Relaxed structures from a DFT study of a Si vacancy near the interface of SiO2 on 4H-SiC(1-100)

They can include metastable forms and reference structures, such as a clean host or a free molecule. Learned potentials proposed many of the starting structures, and made any amorphous part.

A periodic cell (C80H4O69Si111, charge -3, net moment 1 μB), relaxed in HSE06:
264
Lattice="12.3112 0 0 0 10.0772 0 -0.1149 0.7693 25.09" pbc="T T T"
Si 7.629 5.166 0.201
Si 4.531 5.279 0.19
C 7.771 7.072 0.205
C 1.494 7.185 0.248
C 4.613 7.194 0.163
H 3.041 10.03 0.185
Si 1.481 5.293 0.332
Si 10.75 5.145 0.366
C 10.747 7.037 0.375
Si 3.03 2.784 1.137
C 9.156 4.541 1.13
C 6.078 4.577 1.053
Si 6.171 7.77 1.073
Si 12.296 2.647 1.175
Si 6.1 2.69 1.154
Si 9.187 2.696 1.243
C 12.299 4.535 1.176
C 3.037 4.679 1.188
Si 3.061 7.762 1.151
Si 9.219 7.756 1.214
Si 12.282 7.76 1.202
C 3.047 9.63 1.207
C 12.236 9.638 1.208
C 6.172 9.654 1.173
C 9.195 9.652 1.195
Si 4.595 0.202 2.044
C 1.531 2.086 2.031
C 4.553 2.101 2.006
Si 1.504 0.194 2.061
Si 7.668 0.19 2.112
Si 10.725 0.186 2.119
C 7.636 2.086 2.072
C 10.744 2.081 2.079
Si 6.112 5.215 2.891
Si 9.181 5.212 2.926
C 3.055 7.137 2.922
C 6.152 7.116 2.856
C 12.284 7.101 2.946
Si 3.046 5.248 2.963
Si 12.278 5.2 2.958
C 9.209 7.108 2.95
Si 1.515 2.708 3.828
Si 4.572 2.71 3.814
Si 7.65 2.708 3.844
C 1.502 4.596 3.824
C 4.587 4.6 3.801
C 7.651 4.595 3.79
C 10.723 4.592 3.816
Si 1.512 7.746 3.839
Si 4.605 7.749 3.804
Si 7.665 7.735 3.828
C 1.5 9.635 3.823
C 4.597 9.639 3.808
Si 10.739 2.704 3.852
Si 10.746 7.731 3.854
C 7.669 9.624 3.851
C 10.734 9.621 3.86
Si 3.049 0.185 4.716
Si 6.123 0.189 4.728
Si 12.281 0.185 4.737
C 3.043 2.079 4.693
C 6.113 2.08 4.687
C 9.197 2.081 4.719
C 12.281 2.081 4.704
Si 9.2 0.183 4.754
Si 1.498 5.222 5.613
Si 4.586 5.218 5.607
Si 7.656 5.223 5.593
Si 10.726 5.224 5.615
C 1.504 7.119 5.599
C 4.597 7.12 5.569
C 7.668 7.116 5.583
C 10.739 7.115 5.609
C 6.14 4.597 6.44
Si 3.047 2.714 6.485
Si 6.113 2.716 6.477
Si 9.196 2.709 6.513
Si 12.275 2.708 6.493
C 3.022 4.599 6.453
C 9.195 4.597 6.487
C 12.259 4.596 6.481
Si 3.054 7.736 6.494
Si 6.133 7.738 6.489
Si 9.198 7.741 6.506
Si 12.277 7.74 6.512
C 3.042 9.625 6.471
C 6.131 9.627 6.476
C 9.205 9.632 6.507
C 12.276 9.629 6.494
C 1.493 2.077 7.345
C 4.585 2.061 7.314
C 7.653 2.084 7.358
C 10.745 2.087 7.385
Si 1.507 10.263 7.383
Si 4.586 10.268 7.361
Si 7.659 10.269 7.391
Si 10.746 10.268 7.404
C 6.146 7.113 8.233
Si 3.078 5.207 8.294
Si 6.074 5.208 8.27
Si 9.178 5.225 8.297
Si 12.26 5.22 8.285
C 3.053 7.116 8.252
C 9.2 7.122 8.267
C 12.266 7.116 8.275
C 4.583 4.566 8.99
Si 1.494 2.707 9.131
Si 4.587 2.772 9.094
C 1.474 4.586 9.124
C 7.635 4.603 9.131
Si 4.621 7.718 9.134
C 1.497 9.624 9.145
C 4.596 9.625 9.107
C 7.667 9.636 9.148
Si 7.635 2.726 9.152
Si 10.746 2.715 9.19
C 10.722 4.604 9.193
Si 1.516 7.731 9.154
Si 7.657 7.742 9.169
Si 10.725 7.744 9.182
C 10.751 9.635 9.167
C 3.046 2.045 9.897
C 6.097 2.103 9.995
C 9.19 2.073 10
Si 3.062 10.238 10.006
Si 6.114 10.292 10.018
Si 9.206 10.273 10.044
C -0.02 2.096 10.091
Si -0.023 10.271 10.077
Si 1.503 5.198 10.925
Si 7.583 5.212 10.936
C 1.505 7.111 10.913
C 7.688 7.134 10.938
C 4.669 7.306 10.912
Si 10.718 5.246 11.013
C 10.71 7.144 10.972
Si 3.03 2.761 11.588
Si 9.197 2.688 11.772
Si 6.054 2.805 11.768
C 2.9 4.527 11.766
C 9.166 4.566 11.77
Si -0.029 7.746 11.784
Si 3.103 7.66 11.761
Si 6.178 7.766 11.841
C 3.065 9.559 11.778
C 6.144 9.668 11.773
C 9.225 9.682 11.83
Si -0.004 2.758 11.919
C 12.235 4.652 11.917
Si 9.174 7.807 11.852
C -0.025 9.613 11.864
C 6.356 4.558 12.06
C 1.599 2.015 12.643
C 4.499 2.092 12.578
Si 4.583 10.293 12.627
C 7.617 2.095 12.653
C 10.733 2.078 12.685
Si 1.568 10.217 12.659
Si 7.648 10.331 12.667
Si 10.764 10.294 12.76
O 8.899 4.864 13.186
O 3.263 6.923 13.218
O 12.221 7.102 13.293
Si 2.999 5.3 13.351
O 6.39 7.5 13.486
O 8.984 7.549 13.494
Si 7.334 4.381 13.555
Si 0.114 5.504 13.589
H 10.65 2.474 13.705
O 2.089 2.472 13.938
O 7.478 2.762 13.945
H 4.607 9.821 14.032
Si 3.725 2.793 14.072
O 1.58 5.289 14.201
O 1.71 9.67 14.193
O 7.641 9.71 14.19
O 3.977 4.399 14.335
Si 7.673 8.086 14.312
O 10.841 9.839 14.356
O 11.425 5.112 14.82
O 6.881 5.063 14.955
O 4.145 2.082 15.459
Si 1.77 8.978 15.626
O 2.792 7.72 15.752
O 7.692 7.815 15.927
Si 11.21 9.425 15.866
O 0.247 8.525 15.979
Si 11.34 4.69 16.354
Si 6.152 5.14 16.366
O 5.103 6.388 16.406
O 11.035 3.101 16.465
O 9.986 8.709 16.619
O 2.302 10.079 16.716
O 11.538 0.622 16.801
Si 4.018 7.5 16.786
Si 4.2 2.839 16.866
O 5.498 3.768 16.93
O 2.972 3.863 17.136
O 10.091 5.422 17.07
O 4.65 9.003 17.06
O 0.429 4.929 17.189
Si 8.536 8.356 17.218
O 7.338 5.307 17.434
Si 11.717 2.038 17.461
O 0.95 2.427 17.732
Si 3.618 10.142 17.656
Si 1.541 3.932 17.841
O 4.201 1.561 17.889
Si 8.791 5.545 18.019
O 7.798 9.634 17.972
O 3.32 7.082 18.205
O 8.73 7.161 18.34
O 11.054 2.141 18.933
O 3.221 9.594 19.142
O 8.927 4.379 19.173
O 1.815 4.333 19.388
Si 3.362 8.023 19.515
Si 8.024 10.21 19.496
O 9.595 9.816 19.652
O 7.891 1.797 19.784
O 4.822 7.79 20.161
Si 8.567 3.261 20.312
O 2.098 7.635 20.428
O 11.714 8.187 20.356
Si 11.286 2.175 20.528
O 7.018 9.328 20.479
Si 10.685 9.393 20.758
Si 1.212 4.355 20.877
O 0.188 3.112 21.028
O 11.546 0.661 21.058
O 9.905 2.791 21.099
O 0.415 5.766 21.059
Si 0.641 7.372 21.059
Si 6.111 8.084 21.076
O 6.932 6.691 21.256
O 7.786 4.192 21.435
O 2.432 4.156 21.958
O 9.699 8.972 21.957
Si 7.801 5.656 22.169
O 9.241 6.434 22.347
O 5.489 8.362 22.534
O 0.659 7.918 22.564
Si 9.384 7.89 23.082
O 2.943 8.993 23.14
Si 2.739 4.52 23.509
Si 4.481 8.938 23.637
O 7.321 5.477 23.715
Si 1.415 8.801 23.668
O 0.761 10.306 23.701
O 4.09 5.429 23.76
O 4.98 10.5 23.751
O 7.652 0.901 23.881
O 10.492 0.868 23.913
O 1.456 5.433 23.915
O 8.011 8.233 23.916
H 10.686 5.513 24.039
O 10.658 8.111 24.058
Si 11.979 1.036 24.592
Si 6.179 1.119 24.583
Si 9.072 1.207 24.631
O 2.857 3.271 24.571
O -0.098 2.653 24.778
O 5.965 2.726 24.758
O 9.084 2.827 24.827

A periodic cell (C80H4O69Si111, charge -4), relaxed in HSE06:
264
Lattice="12.3112 0 0 0 10.0772 0 -0.1149 0.7693 25.09" pbc="T T T"
Si 7.63 5.165 0.203
Si 4.532 5.278 0.192
C 7.771 7.071 0.205
C 1.494 7.185 0.248
C 4.614 7.193 0.163
H 3.042 10.03 0.186
Si 1.481 5.293 0.335
Si 10.75 5.145 0.367
C 10.748 7.037 0.375
Si 3.031 2.783 1.139
C 9.157 4.54 1.129
C 6.079 4.576 1.051
Si 6.172 7.769 1.078
Si 12.296 2.647 1.177
Si 6.1 2.689 1.156
Si 9.188 2.695 1.244
C 12.299 4.534 1.175
C 3.038 4.678 1.187
Si 3.062 7.762 1.156
Si 9.22 7.755 1.217
Si 12.282 7.759 1.206
C 3.048 9.63 1.207
C 12.237 9.637 1.207
C 6.173 9.653 1.174
C 9.196 9.651 1.194
Si 4.595 0.202 2.049
C 1.531 2.086 2.03
C 4.554 2.1 2.004
Si 1.505 0.193 2.065
Si 7.668 0.19 2.116
Si 10.726 0.186 2.123
C 7.638 2.085 2.07
C 10.745 2.08 2.078
Si 6.113 5.215 2.896
Si 9.182 5.211 2.93
C 3.056 7.136 2.922
C 6.153 7.115 2.856
C 9.21 7.107 2.949
C 12.285 7.101 2.945
Si 3.047 5.247 2.967
Si 12.278 5.199 2.962
Si 1.516 2.708 3.831
Si 4.573 2.71 3.818
Si 7.65 2.708 3.847
C 1.502 4.596 3.821
C 4.588 4.599 3.8
C 7.652 4.594 3.788
C 10.723 4.591 3.815
Si 1.514 7.745 3.846
Si 4.605 7.748 3.811
Si 7.666 7.734 3.834
C 1.5 9.634 3.822
C 4.598 9.638 3.808
Si 10.74 2.704 3.855
Si 10.746 7.73 3.858
C 7.67 9.623 3.85
C 10.735 9.62 3.86
Si 3.049 0.184 4.722
Si 6.124 0.187 4.734
Si 12.282 0.184 4.742
C 3.043 2.078 4.69
C 6.115 2.079 4.684
C 9.198 2.08 4.718
C 12.281 2.081 4.703
Si 9.2 0.182 4.759
Si 1.5 5.222 5.617
Si 4.587 5.218 5.614
Si 7.655 5.223 5.599
Si 10.726 5.223 5.621
C 1.505 7.118 5.599
C 4.598 7.119 5.57
C 7.669 7.116 5.583
C 10.74 7.115 5.609
C 3.021 4.6 6.449
C 6.142 4.597 6.439
Si 3.051 2.716 6.488
Si 6.111 2.717 6.481
Si 9.195 2.708 6.518
Si 12.278 2.708 6.498
C 9.195 4.596 6.487
C 12.26 4.595 6.48
Si 3.058 7.732 6.509
Si 6.131 7.735 6.503
Si 9.198 7.74 6.512
Si 12.279 7.738 6.517
C 3.042 9.621 6.469
C 6.133 9.623 6.474
C 9.206 9.632 6.507
C 12.277 9.629 6.494
C 1.495 2.076 7.342
C 4.586 2.052 7.3
C 7.652 2.083 7.357
C 10.746 2.086 7.384
Si 1.512 10.26 7.389
Si 4.587 10.265 7.364
Si 7.656 10.267 7.397
Si 10.746 10.266 7.408
C 6.142 7.112 8.236
Si 3.085 5.207 8.304
Si 6.067 5.209 8.285
Si 9.174 5.226 8.305
Si 12.264 5.22 8.29
C 3.059 7.114 8.258
C 9.201 7.122 8.267
C 12.267 7.116 8.274
C 4.581 4.533 8.966
Si 1.499 2.706 9.134
Si 4.588 2.758 9.089
C 1.477 4.583 9.123
C 7.633 4.602 9.136
C 1.499 9.621 9.144
C 4.597 9.632 9.093
C 7.667 9.633 9.148
Si 7.631 2.726 9.157
Si 10.746 2.715 9.193
C 10.723 4.604 9.192
Si 1.526 7.725 9.158
Si 4.626 7.711 9.202
Si 7.648 7.737 9.174
Si 10.726 7.742 9.184
C 10.752 9.635 9.166
C 3.046 2.039 9.894
C 6.099 2.098 9.995
C 9.19 2.071 9.998
Si 3.071 10.232 10.011
Si 6.108 10.287 10.024
Si 9.203 10.27 10.046
C -0.019 2.095 10.088
Si -0.018 10.269 10.076
Si 1.516 5.204 10.925
Si 7.572 5.218 10.946
C 1.517 7.112 10.911
C 7.682 7.136 10.937
C 4.678 7.245 10.901
Si 10.72 5.25 11.015
C 10.714 7.147 10.973
Si 3.033 2.757 11.585
Si 3.171 7.656 11.724
Si 9.196 2.69 11.771
Si 6.061 2.795 11.773
C 2.897 4.513 11.773
C 9.169 4.569 11.767
Si -0.014 7.745 11.778
Si 6.12 7.765 11.8
Si 9.164 7.803 11.845
C 3.057 9.567 11.785
C 6.154 9.68 11.78
C 9.226 9.679 11.83
Si 0 2.761 11.917
C 12.239 4.655 11.915
C -0.022 9.613 11.862
C 6.37 4.532 12.07
C 1.595 2.016 12.643
C 4.5 2.09 12.579
Si 4.584 10.29 12.621
C 7.628 2.085 12.664
C 10.736 2.079 12.679
Si 1.573 10.221 12.653
Si 7.646 10.328 12.668
Si 10.765 10.293 12.748
O 8.911 4.854 13.19
O 3.255 6.936 13.215
Si 3.013 5.317 13.339
O 12.224 7.105 13.292
O 6.371 7.497 13.468
O 8.975 7.541 13.489
Si 7.344 4.367 13.552
Si 0.127 5.508 13.58
H 10.65 2.472 13.699
O 2.085 2.476 13.939
O 7.495 2.753 13.958
H 4.606 9.824 14.03
Si 3.72 2.803 14.059
O 1.589 5.292 14.2
O 1.694 9.68 14.199
O 7.642 9.701 14.193
O 3.977 4.407 14.34
Si 7.649 8.076 14.287
O 10.842 9.845 14.354
O 11.435 5.118 14.819
O 6.897 5.053 14.96
O 4.133 2.087 15.453
Si 1.762 8.977 15.618
O 2.784 7.719 15.756
O 7.681 7.806 15.915
Si 11.206 9.425 15.857
O 0.241 8.524 15.988
Si 11.339 4.691 16.345
Si 6.15 5.136 16.356
O 5.101 6.386 16.405
O 11.035 3.102 16.462
O 9.98 8.71 16.615
O 2.295 10.074 16.719
O 11.53 0.618 16.807
Si 4.016 7.499 16.776
Si 4.194 2.841 16.855
O 5.493 3.768 16.931
O 2.969 3.866 17.143
O 10.084 5.416 17.064
O 4.648 9.002 17.058
O 0.42 4.928 17.199
Si 8.526 8.352 17.196
O 7.324 5.303 17.443
Si 11.715 2.037 17.455
Si 3.615 10.143 17.647
O 0.946 2.425 17.736
Si 1.536 3.931 17.84
O 4.197 1.562 17.883
Si 8.783 5.546 18.008
O 7.795 9.631 17.967
O 3.323 7.081 18.202
O 8.725 7.162 18.329
O 11.052 2.145 18.931
O 3.227 9.597 19.14
O 8.925 4.381 19.17
O 1.81 4.331 19.391
Si 3.363 8.025 19.507
Si 8.021 10.208 19.486
O 9.592 9.817 19.652
O 7.889 1.797 19.778
O 4.82 7.789 20.162
Si 8.564 3.263 20.305
O 2.098 7.639 20.423
O 11.714 8.19 20.356
Si 11.282 2.178 20.524
O 7.016 9.329 20.476
Si 10.682 9.394 20.756
Si 1.209 4.357 20.878
O 0.181 3.116 21.032
O 11.543 0.664 21.055
O 9.9 2.791 21.096
O 0.415 5.77 21.059
Si 0.644 7.376 21.057
Si 6.109 8.085 21.075
O 6.931 6.692 21.256
O 7.784 4.193 21.431
O 2.429 4.157 21.96
O 9.7 8.971 21.956
Si 7.801 5.657 22.168
O 9.242 6.434 22.341
O 5.488 8.364 22.533
O 0.663 7.922 22.562
Si 9.385 7.89 23.082
O 2.945 8.995 23.14
Si 2.738 4.522 23.512
Si 4.482 8.939 23.64
O 7.324 5.477 23.714
Si 1.416 8.802 23.671
O 0.76 10.307 23.7
O 4.983 10.5 23.75
O 4.089 5.43 23.759
O 7.653 0.9 23.881
O 10.493 0.867 23.912
O 1.455 5.436 23.914
O 8.011 8.23 23.913
H 10.686 5.518 24.039
O 10.659 8.11 24.056
Si 11.979 1.036 24.595
Si 6.181 1.118 24.587
Si 9.073 1.206 24.635
O 2.856 3.271 24.569
O -0.098 2.653 24.777
O 5.967 2.726 24.757
O 9.086 2.827 24.826
